3C-carborundum, Fe at the Si position / HSE06 (remark: less sure for a partly filled d or f shell; this method missed its lab check) / transition level ε(0/+1) measured from the VBM 0.58 eV / transition level ε(0/+1) measured down from the CBM 1.65 eV / transition level ε(−1/0) measured from the VBM 1.01 eV / transition level ε(−1/0) measured down from the CBM 1.22 eV
monoclinic HfO2 in P21/c, Rh on Hf's site, in its lowest form at each charge / r2SCAN (remark: not checked against measurements) / transition level ε(−1/0) measured from the VBM 1.31 eV / pressure coefficient of the (0/-1) charge transition level with respect to the valence band edge 12 meV/GPa / d[EC − ε(0/-1)]/dP -6 meV/GPa